First-principles data

| Crystal | Symmetry | System | Theory | Result |
|---|---|---|---|---|
| Pd7Al3 | C2/m | -0.8% biaxial strain in the (010) plane | DFT-PBEsol | volume 14.1 Å³ per atom |
| La4AsP2Se | P2/m | - | WC | density of states within about 0.2 eV of the Fermi level 0.292 states/eV per atom |
| LaNi | P63/mmc | - | DFT-PBEsol | density of states within about 0.2 eV of the Fermi level 0.932 states/eV per atom; mean Fermi velocity 3.674 10⁵ m/s |
| orthorhombic TaAuS3 | Cmcm, #63 | external pressure of 4 GPa | DFT-PBEsol | density of states within about 0.2 eV of the Fermi level 0.056 states/eV per atom |
| triclinic C2H18CdN2O12S2 | P-1, #2 | external pressure of 0.5 GPa | r²SCAN+D3(BJ) | electron effective mass 0.83 electron masses |
| tetragonal Fe4PdCo2 | I4mm, #107 | (110) plane strained biaxially by +0.8% | MACE-MPA-0 (machine-learned potential) | volume 12.5 Å³ per atom |
| hexagonal CrNbZrC | P-6m2, #187 | - | DFT-r2SCAN | calculated band gap 0.00 eV |
| orthorhombic CrVTi | Imma, #74 | in the unit cell of TiTaCr | DFT-r2SCAN | mean distance to the nearest neighbour 2.619 Å; mean distance from the V site to its 16 nearest neighbours 3.001 Å |